Simulation summary

## glassy InGaZnO$_{4}$, O atom (bonded to 1 In, 2 Ga and 1 Zn; 2.49 Å from the defect) at an O vacancy with one H 4.1 Å away (charge -1; as H on metal; the missing O was bonded to 2 Ga and 1 Zn; the metals nearest to the vacant site are In at 2.0 Å, In at 2.1 Å, In at 2.4 Å, Ga at 2.8 Å and Ga at 3.5 Å)
DFT-r2SCAN results
remark: such values missed their lab check; a learned potential made the glass; it may ionize in a larger cell; metals trap two of the electrons, and in HSE06 such forms are almost never as stable as charge +1
quadrupole coupling C_Q of ¹⁷O: 1.62 MHz
field-gradient asymmetry η: 0.64

## In-Zn-O in the amorphous phase (In:Zn at. ratio 1:3), O atom (bonded to 2 In and 2 Zn; 3.14 Å from the defect) at an O vacancy (charge 0; the missing O was bonded to 4 Zn; nearest metals Zn at 1.6 Å, Zn at 1.8 Å, Zn at 1.9 Å, Zn at 2.1 Å and Zn at 3.5 Å)
DFT-r2SCAN results
remark: such values missed their lab check; a learned potential made the glass
quadrupole coupling C_Q of ¹⁷O: 2.82 MHz
field-gradient asymmetry η: 0.69